DFT results

| crystal | symmetry | functional | result |
|---|---|---|---|
| WC-type CrC | P-6m2 | r2SCAN meta-GGA | volume 8.2 Å³ per atom |
| Ni2V2O7 | C2/c | HSE06 hybrid DFT | net moment 0.00 μB per atom |
| BiScO2 | #42 | r2SCAN+rVV10 | calculated band gap 0.00 eV |
| MnGeN2 | Pmc21 | r2SCAN meta-GGA | energy of formation -0.39 eV per atom |